{"formula": "Y5InSe4", "sg": "I4/m", "case": "neutral In-on-Y antisite (next to 2 In and 4 Se), 30-atom cell", "xc": "GGA-PBEsol", "density of states within about 0.4 eV of the Fermi level [states/eV per atom]": 0.377}
{"formula": "monoclinic SnGeSi₃", "sg": "C2/m", "case": "neutral Sn monovacancy (VSn), 30-atom supercell, referenced to the pure elements", "xc": "mBEEF", "remark": "doubtful: it includes the strain energy of another functional's geometry", "formation energy [eV]": 2.1}
{"formula": "orthorhombic Mg₂SiO₄", "sg": "Cmc2₁", "case": "Ru incorporated on the Si sublattice (RuSi), sublattice concentration 1/6", "xc": "HSE06 hybrid DFT", "substitution energy [eV]": 5.1}
{"formula": "rhombohedral Pb₃SnSe₂Te₂", "sg": "R3m", "case": "neutral Sn antisite on the Se site (SnSe) (next to 6 Pb), 32-atom host supercell", "xc": "r2SCAN meta-GGA", "mean outward shift of the defect site's first shell of neighbours [Å]": -0.007, "largest shift of a host atom [Å]": 0.109}
{"formula": "TiTa2AlC2", "sg": "P63/mmc", "case": "Sn substituting for Al, 1 in 8", "xc": "BEEF-vdW", "remark": "doubtful: it includes the strain energy of another functional's geometry", "substitution energy [eV]": 0.8}
{"formula": "tetragonal AgCu₄", "sg": "I4/mmm", "case": "(110) face, slab thickness = 7.5 Å", "xc": "r2SCAN meta-GGA", "surface energy [J/m2]": 1.4}
{"formula": "monoclinic Ba₅TaN₄F₂", "sg": "Cm", "case": "S incorporated on the N sublattice (SN) (4-fold site), sublattice concentration 1/12", "xc": "r2SCAN+rVV10+SOC", "density of states within about 0.4 eV of the Fermi level [states/eV per atom]": 0.228}
{"formula": "UGeTe", "sg": "I4/mmm", "case": "neutral U vacancy, 30-atom cell, from the pure elements", "xc": "BEEF-vdW", "remark": "doubtful: it includes the strain energy of another functional's geometry", "formation energy [eV]": 2.7}